DFT results

rev-vdW-DF2 predicts that TaCp(CO)2 adsorbed on N-terminated ε-TaN(10-11) has a longest C-O bond length within the adsorbate of 1.34 Å. rev-vdW-DF2 predicts that surface-bound MoO2(acac) on Mo(110) (acac: acetylacetonate) has a longest C-O bond length within the adsorbate of 1.40 Å and a C-H bond length within the adsorbate of 1.15 Å. rev-vdW-DF2 gives Mo(CO)2* on the Mo/N-terminated β-Mo2N(001) surface (remark: the surface itself rearranges) a longest C-O bond length within the adsorbate of 1.40 Å. rev-vdW-DF2 predicts that Ti(CH3CH(CH3)O)(CH3C(CH3)O) adsorbed on N/Ti-terminated TiN(100) has a longest C-O bond length within the adsorbate of 1.44 Å and a Ti-C bond length within the adsorbate of 2.40 Å.